Computed values

With LDA, we obtain for neutral H in an interstitial position in GaAl₂N₃ [Cm] (24-atom cell) (remark: doubtful: the moment doesn't fit the electron count, so bands are partly filled on this k-mesh) a cell spin magnetic moment of 0.875 μ_B and a max. atomic spin moment ms of 0.231 μ_B.

With rev-vdW-DF2, we obtain for N substituting for C in rhombohedral graphite (C) [R-3m] (1 in 32) a lattice parameter a of 2.461 Å, a length of lattice vector c of 9.924 Å, a mean dopant–neighbour distance over the 3 closest atoms of 1.409 Å and a volume change per atom of -0.926 %.

With PW91, we obtain for the Rh (001) surface (9.6 Å film) (remark: doubtful: it includes the strain energy of another functional's geometry) a γ_surf of 2.3 J/m².

With PBE, we obtain for the Pd₂PtCo₃O₆ (100) surface [C2/m] (14.7 Å film) a mean density of states in a window of roughly ±0.2 eV centred on EF of 0.403 states/eV per atom.

With PBEsol, we obtain for the cubic SrF₂ (111) surface (13.5 Å film) a calculated minimum vertical band gap of 6.410 eV.

With PBE+D3(BJ), we obtain for I at the Se position (site 1 of 3) in ordered GaSe₀.₇₅S₀.₂₅ [P3m1] (8.33% I) a lattice parameter a of 3.767 Å, a length of lattice vector c of 15.90 Å, a mean dopant–neighbour distance over the 3 closest atoms of 2.784 Å and a volume change per atom of 2.177 %.

Calculations on ordered Mg₀.₅Zn₀.₅S₀.₅Se₀.₅ [P3m1] with PET-MAD-S 1.6 (machine-learned potential) yield a ΔHf of -1.3 eV per atom.

Calculations on the ordered InP₀.₆As₀.₄ (100) surface [I4̄m2] (4.2 Å film) with PBE+D3(BJ) (remark: doubtful: it includes the strain energy of another functional's geometry) yield a γ_surf of 0.6 J/m².

With PBEsol, we obtain for CuInSSe [P3m1] a ΔHf of -0.4 eV per atom.

With PBE, we obtain for the zincblende SnC (110) surface [F4̄3m] (3.6 Å film, hydrogen-capped) an EA of 1.7 eV.

With rVV10, we obtain for GeSb₂S₂Te₂ [R3m] an electron effective mass of 0.20 m_e.

Calculations on the beta-Si₃N₄ (0001) surface (7.3 Å film) with HSE06@PBE yield an IP of 6.6 eV.